Calculations on the Ti-Nb-Co-Ni compound TiNb₅Co₄Ni₂ in No. 44 with BEEF-vdW (remark: doubtful: it includes the strain energy of another functional's geometry) yield an energy of mixing from TiNb5Co6 and TiNb5Ni6 in the Immm structure of 4.461 meV/atom.